According to rev-vdW-DF2, W(110) with one top-layer W atom replaced by Sc (remark: this method missed its lab check on pure metals) has a substitutional formation energy E_form (Sc supplied by solid scandium, W removed to solid tungsten) of -1.13 eV and an energy of the impurity at this site relative to the same kind of site 4.4 Å deep (negative means more stable here) of -1.10 eV.

At the BEEF-vdW on rescaled rev-vdW-DF2 geometries level, Ge_Si in ScSi(010) (Sc-terminated, site depth 2.1 Å) (cell axes ordered c < a < b) (remark: the same calculation in rev-vdW-DF2 missed its lab check on pure metals; run without spin, though it may be magnetic) shows a substitutional formation energy E_form (Ge supplied by solid germanium, Si removed to solid silicon) of 0.11 eV.

According to RPBE on rescaled rev-vdW-DF2 geometries, Ag in place of one Ni atom 1.6 Å below the Ni/Si-terminated NiSi(010) surface (axes b < a < c) (remark: the same calculation in rev-vdW-DF2 missed its lab check on pure metals; metastable, as the impurity lies lower away from the site) has an E_sub (Ag from Ag(s), Ni to FM Ni(s)) of 2.27 eV and an energy of the impurity at this site relative to the same kind of site 5.0 Å deep (negative means more stable here) of -0.08 eV.

According to r2SCAN+rVV10 on rescaled rev-vdW-DF2 geometries, Si/Ti-terminated Ti5Si3(0001) with one Ti atom 3.8 Å below the surface replaced by In (remark: the same calculation in rev-vdW-DF2 missed its lab check on pure metals; the slab may have a lower magnetic state) has a substitutional impurity formation energy (μ_In set by gaseous InH3 minus 3/2 H2, μ_Ti by bulk solid Ti) of 0.57 eV.